| Compound | Case | Method | Remark | Ga 1s binding energy shift in the initial-state approximation, relative to the Ga mean in the pristine film [eV] | Initial-state Ga 1s core-level shift (CLS) from the same atom's binding energy in the pristine structure [eV] |
|---|---|---|---|---|---|
| amorphous InGaZnO4 | Ga atom (bonded to 5 O; to 4 O without the defect; 3.28 Å from the defect) at an O vacancy (charge +2; the missing O was bonded to 2 Ga and 1 Zn; nearest metals Zn at 1.6 Å, Ga at 2.3 Å, Ga at 2.3 Å, Ga at 2.6 Å and Ga at 3.2 Å) | r²SCAN | not checked against measurements; a learned potential made the glass; without the cell's charged background, about 0.2 eV higher per unit of positive charge; with the core hole its sign may differ | 0.09 | 0.04 |